Simulation summary

Hf5Si4 (P41212), Mn at infinite dilution | PBEsol | heat of solution of Mn 0.46 eV | heat of solution of Mn at saturation 0.79 eV | change of volume by one atom of Mn -10.6 Å³
Ir2Si (Pnma), Mn at infinite dilution | r²SCAN | heat of solution of Mn -0.67 eV | heat of solution of Mn at saturation 0.49 eV | change of volume by one atom of Mn 1.0 Å³
trigonal V6C5, Mn at infinite dilution | r²SCAN | heat of solution of Mn 0.33 eV | heat of solution of Mn at saturation 0.45 eV | change of volume by one atom of Mn 0.1 Å³
Ir3Ni (I4/mmm), Mn at infinite dilution | r²SCAN | heat of solution of Mn -0.99 eV | heat of solution of Mn at saturation 0.16 eV | change of volume by one atom of Mn 1.8 Å³
ordered Hf0.5Ti0.5N (R-3m), Mn at infinite dilution | r²SCAN | heat of solution of Mn 0.11 eV | heat of solution of Mn at saturation 0.11 eV | change of volume by one atom of Mn -2.3 Å³
InHf4N (P2/m), Mn at infinite dilution | r²SCAN | heat of solution of Mn 0.30 eV | heat of solution of Mn at saturation 0.57 eV | change of volume by one atom of Mn -3.5 Å³
MoHf5N6 (C2/m), Mn at infinite dilution | r²SCAN | heat of solution of Mn -0.86 eV | heat of solution of Mn at saturation -0.86 eV | change of volume by one atom of Mn 1.7 Å³
TiHf3N (C2/m), Mn at infinite dilution | r²SCAN | heat of solution of Mn 0.71 eV | heat of solution of Mn at saturation 0.98 eV | change of volume by one atom of Mn -6.0 Å³
Sc2Hf3N4 (P-3m1), dilute Mn solute | PBEsol | heat of solution of Mn 1.68 eV | heat of solution of Mn at saturation 2.01 eV | change of volume by one atom of Mn -6.9 Å³
Hf6ScN8 (Fm-3m), Mn at infinite dilution | r²SCAN | heat of solution of Mn -0.05 eV | heat of solution of Mn at saturation -0.05 eV | change of volume by one atom of Mn -4.1 Å³
Co3C (Pnma), dilute Mn solute | r²SCAN | heat of solution of Mn -0.67 eV | heat of solution of Mn at saturation -0.22 eV | change of volume by one atom of Mn 2.3 Å³